Q: What does PBEsol give for SiGe<sub>2</sub>P<sub>4</sub> [P2<sub>1</sub>/m]?
A: The ΔE<sub>f</sub> is 0.19 eV atom⁻¹.

Task: estimate the PET-OMat-S (machine-learned potential) result for TaZrSe3Te [P3m1] (remark: doubtful: it includes the strain energy of another functional's geometry).
Answer: ΔE<sub>f</sub> -0.88 eV atom⁻¹

Q: What does PBE+D3 give for Cd3Be3SSe5 [P3m1]?
A: The ΔE<sub>f</sub> is -0.61 eV atom⁻¹.

Task: estimate the PBE result for LaRe<sub>2</sub>SiC [Cmcm] (remark: doubtful: it includes the strain energy of another functional's geometry).
Answer: ΔE<sub>f</sub> -0.41 eV atom⁻¹

Q: What does PBEsol give for ordered Cd<sub>0.5</sub>Hg<sub>0.5</sub>Te [P-4m2]?
A: The ΔE<sub>f</sub> is -0.24 eV atom⁻¹.

Task: estimate the PBEsol result for Ag<sub>9</sub>Sn<sub>5</sub> [P3m1].
Answer: ΔE<sub>f</sub> 0.09 eV atom⁻¹

Task: estimate the LDA result for Pb<sub>3</sub>SnTi<sub>2</sub>O<sub>9</sub> [Pmm2].
Answer: ΔE<sub>f</sub> -2.36 eV atom⁻¹

Task: estimate the PBE result for TaWMo [P3m1].
Answer: ΔE<sub>f</sub> -0.09 eV atom⁻¹

Task: estimate the PBE result for MoIr [Pm-3m].
Answer: ΔE<sub>f</sub> 0.30 eV atom⁻¹

Task: estimate the LAK result for InAl<sub>5</sub>P<sub>6</sub> [Cm] (remark: doubtful: it includes the strain energy of another functional's geometry).
Answer: ΔE<sub>f</sub> -0.69 eV atom⁻¹

Q: What does LAK give for ordered SnSe<sub>0.25</sub>Te<sub>0.75</sub> [P4/mmm] (remark: doubtful: it includes the strain energy of another functional's geometry)?
A: The ΔE<sub>f</sub> is -0.15 eV atom⁻¹.

Q: What does PBE give for PdNi [R-3m] (initially CuPt-type)?
A: The ΔE<sub>f</sub> is 0.06 eV atom⁻¹.

Q: What does PBEsol give for HfZr<sub>2</sub>CN<sub>2</sub> [C2/c] (remark: doubtful: it includes the strain energy of another functional's geometry)?
A: The ΔE<sub>f</sub> is -1.65 eV atom⁻¹.

Task: estimate the r2SCAN+D3(BJ) result for tin(IV) sulfide [P6<sub>3</sub>/mmc] (remark: doubtful: it includes the strain energy of another functional's geometry).
Answer: ΔE<sub>f</sub> -0.28 eV atom⁻¹
When SnS2 (berndtite, P-3m1) is measured, the formation enthalpy is -36.7 kcal/mol.

Task: estimate the PBEsol result for SnSi7Ge8 [P-4m2].
Answer: ΔE<sub>f</sub> 0.05 eV atom⁻¹

Task: estimate the optB88-vdW result for ZrTaSi [Ima2] (remark: doubtful: it includes the strain energy of another functional's geometry).
Answer: ΔE<sub>f</sub> -0.57 eV atom⁻¹

Q: What does PBE give for Pb<sub>3</sub>S<sub>2</sub>Se [P31m] (remark: doubtful: it includes the strain energy of another functional's geometry)?
A: The ΔE<sub>f</sub> is -0.46 eV atom⁻¹.

Task: estimate the PBEsol result for Pb<sub>5</sub>OS<sub>4</sub> [I4/mmm].
Answer: ΔE<sub>f</sub> -0.57 eV atom⁻¹

Task: estimate the AM05 result for ZnSiPBi [R3m].
Answer: ΔE<sub>f</sub> 0.32 eV atom⁻¹

Task: estimate the r2SCAN result for Sr<sub>2</sub>LaTaO<sub>6</sub> [R-3] (remark: doubtful: it includes the strain energy of another functional's geometry).
Answer: ΔE<sub>f</sub> -3.34 eV atom⁻¹

Q: What does LDA give for a 2D slab of ordered ReTe<sub>1.5</sub>S<sub>0.5</sub> (remark: doubtful: it includes the strain energy of another functional's geometry)?
A: The ΔE<sub>f</sub> is 0.05 eV atom⁻¹.

Task: estimate the PBE+U result for Li<sub>2</sub>ZnVF<sub>7</sub> [Imma].
Answer: ΔE<sub>f</sub> -2.97 eV atom⁻¹

Q: What does rev-vdW-DF2 give for Li<sub>2</sub>Co<sub>3</sub>F<sub>8</sub> [R-3m]?
A: The ΔE<sub>f</sub> is -2.12 eV atom⁻¹.

Q: What does r2SCAN give for TaSi<sub>2</sub>CGe<sub>2</sub> [P3m1] (remark: doubtful: it includes the strain energy of another functional's geometry)?
A: The ΔE<sub>f</sub> is 0.27 eV atom⁻¹.